DFT results

Q: What does HSE give for orthorhombic Hf₂Ti₂CN₃ (Pmmm)?
A: The DOS within ~0.2 eV of E_F is 0.299 states/eV per atom.